Compound & Symmetry & Case & Functional & Remark & Result \\
\hline
O vacancy with 2 of its neighboring O swapped for 2 N, near the a-HfO2/a-In2O3 interface & - & 1.3 Å into the amorphous In2O3 from interface 1 & TASK & one site in one model; the glass itself may hold the carrier; a nearby site is lower; a lower state of another sort isn't counted; the same calculation in HSE06 missed its lab check & transition level above valence band of amorphous In2O3 (+4/+2) 0.15 eV \\
m-ZrO2(-111) hydroxylated with 4.5 bridging OH nm⁻² & - & reaction [C5H13O2Si]* + Ru(tmm)(CO)3 → [C5H13O2Si]Ru(tmm)(CO)2* + CO (Ru(tmm)(CO)3 = tricarbonyl(trimethylenemethane)ruthenium) at a full inhibitor layer of trimethoxy(propyl)silane (bound by Si(nPr)(OMe)3 + H* → SiC5H13O2* + CH4O; 2.3 per nm²), 1.33 nm² cell, gas at 10 Pa & transition-state theory on HSE06-D3(BJ)//r²SCAN+rVV10 & not checked against measurements; from a constrained structure, not a true saddle; the final products' energy is unknown; with estimated vibrations & log10 of the net rate per site in s⁻¹, ignoring competing reactions (150 °C) -49.6; log10 of the net rate per site in s⁻¹, ignoring competing reactions (250 °C) -40.2; log10 of the net rate per site in s⁻¹, ignoring competing reactions (350 °C) -33.8 \\
gaseous BClI & - & name: chloroiodoboron & ωB97M-V without VV10//ωB97X-D3(BJ) & not checked against measurements & mean static electronic polarizability 9.84 Å³ \\
wurtzite AlN doped with Zn on 12.5% of cation sites and charge-compensated by vacancies on 4.17% of the N sites & - & stress-free, one quasi-random Al42Zn6N46 cell, single domain & r²SCAN+rVV10 & not checked against measurements & elastic constant C11 346 GPa; elastic constant C12 128 GPa; elastic constant C13 101 GPa; elastic constant C33 333 GPa; elastic constant C44 101 GPa \\
low quartz (silica) & - & sulfur-zirconium pair (SO–ZrSi), charge 0 & r²SCAN & such values missed their lab check & initial-state O 1s binding-energy shift from the perfect crystal (mean over 2 atoms 2.4 Å from the defect's centre) -0.38 eV; initial-state O 1s binding-energy shift from the perfect crystal (one atom 2.7 Å from the defect's centre) -0.28 eV; initial-state Si 2p binding-energy shift from the perfect crystal (one atom 2.7 Å from the defect's centre) -0.17 eV; initial-state O 1s binding-energy shift from the perfect crystal (mean over 2 atoms 3.3 Å from the defect's centre) -0.03 eV; initial-state Si 2p binding-energy shift from the perfect crystal (one atom 3.3 Å from the defect's centre) -0.25 eV; initial-state Si 2p binding-energy shift from the perfect crystal (one atom 3.5 Å from the defect's centre) -0.23 eV \\
SiH3OH on Ru/Si-terminated RuSi(110) (CsCl prototype) & - & - & detailed balance with unit sticking on r²SCAN+rVV10//rev-vdW-DF2 & the same calculation in rev-vdW-DF2 missed its lab check on binding energies & log10 of the desorption rate constant in s⁻¹ (200 °C) -3.8; log10 of the desorption rate constant in s⁻¹ (300 °C) -0.2; log10 of the desorption rate constant in s⁻¹ (400 °C) 2.3 \\
bare W(110) & - & Si atom (in ClSi; bonded to Cl, and to 4 W of the surface) of reacted Si2Cl6 (split into ClSi (on W), Cl2Si (on W) and 3 × Cl (on W)), coverage 0.88 per nm² & r²SCAN ΔSCF on r²SCAN+rVV10 geometries & its lab check passed, but had no case like this; other products may be lower & core-level Si 2p3/2 binding energy (from the Fermi level, calibrated to one measured line) 99.51 eV \\
β-gallium oxide & C2/m, No. 12 & gold-on-gallium substitution (AuGa), in its lowest form at each charge & DD-r²SCAN & not checked against measurements & transition level above valence band (+2/+1) 1.96 eV; pressure coefficient of the transition level's height above the valence band (+2/+1) 11 meV/GPa; pressure coefficient of the transition level's depth below the conduction band (+2/+1) 34 meV/GPa \\
bare Cu(111) surface & - & reaction RuCp2 → C10H9Ru* + H* (by C-H scission; RuCp2 = bis(cyclopentadienyl)ruthenium) at a full inhibitor layer of acetic acid (bound by AcOH → C2H3O2* + ½ H2; 6.7 per nm²), less one molecule per cell,, 1.48 nm² cell & optB88-vdW//r²SCAN+rVV10 & not checked against measurements; an unconfirmed saddle; the inhibitors move aside, over an unknown barrier & transition-state energy (relative to the separated reactants) 2.02 eV; activation barrier (from the adsorbed state) 2.76 eV; shift of the transition-state energy by the inhibitor (inhibited less uninhibited surface, each at its best site) 1.62 eV \\
NH2/NH-terminated β-Si3N4(0001) (6.0 NH2 nm⁻², 6.0 NH nm⁻²) & - & reaction N-SiH2(NHtBu)* + NH3 → N-SiH2(NH2)* + tBuNH2 (co-reactant's ligand exchange; following N-H* + SiH2(NHtBu)2 → N-SiH2(NHtBu)* + tBuNH2; the grafted Si is bonded to one NH of the surface), 1.50 nm² cell & r²SCAN+rVV10 & - & H-N distance at the transition state (a bond that the reaction forms) 1.24 Å; Si-N distance at the transition state (a bond that the reaction forms) 2.02 Å; N-H distance at the transition state (a bond that the reaction breaks) 1.36 Å; Si-N distance at the transition state (a bond that the reaction breaks) 1.91 Å; lower bound on the transition state's imaginary frequency 1226 cm-1 \\
single Ga atom on free-standing monolayer 1H-WS2 with a V_WS3 vacancy complex (one W and three neighbouring S, cut from the upper face) & - & - & r²SCAN+rVV10 & not checked against measurements; a trap on the path costs more to leave; from below, a trap on the path costs more to leave; leaving the opening costs more & barrier to pass through the sheet from where it lands (from above) 0.37 eV; barrier to pass through the sheet from where it lands (from below) 0.33 eV \\
F/Si(100) at a coverage of 13.5 atoms/nm² (starting from the clean p(2×2) buckled-dimer surface) & - & one impact of a neutral 50 eV Ar atom, incident at 75° from the normal, on a line that passes 1.42 Å from F 0.9 Å above the top and 1.69 Å from F 0.3 Å above the top, slab at 0 K, depths below the host's highest atom, negative above it & r²SCAN molecular dynamics & one trajectory, not a mean & kinetic energy of the slab (at 149.1 fs) 1.87 eV; kinetic energy of the slab (at 191.4 fs) 2.31 eV \\
trigonal tellurium & P3_121, No. 152 & sodium interstitial (Na_{i}) & DD-RSH-CAM & a lower state may be missing; this method missed its lab check & highest stable charge 1 e; lowest stable charge 0.00 e \\
cobalt interstitial in methylated silica glass (SiCOH) with two methyls per three silicon atoms & - & charge 0, mean over cells & r²SCAN & not checked against measurements; the glass is a bond-switching model; charge or spin leaves the guest in some cells; an electronic state is unsure; a lower path may be missing; a saddle is unconfirmed & barrier to migrate 10 Å from its lowest site 1.99 eV \\
α-alumina & - & tin-on-aluminum substitution (SnAl), charge -1 & r²SCAN & - & displacement of Sn from the lattice site 0.42 Å \\
amorphous form of InGaZnO4 & - & Ga atom (bonded to 5 O; to 4 O without the defect; 3.83 Å from the defect) at an O vacancy (charge +2; the missing O was bonded to 2 Ga and 1 Zn; nearest metals Zn at 1.8 Å, Ga at 2.2 Å, Ga at 2.3 Å, Zn at 2.9 Å and Zn at 3.4 Å) & r²SCAN & such values missed their lab check; a learned potential made the glass; the sign means little, as η is near 1 & quadrupole coupling C_Q of ⁷¹Ga 16.7 MHz; field-gradient asymmetry η 0.91 \\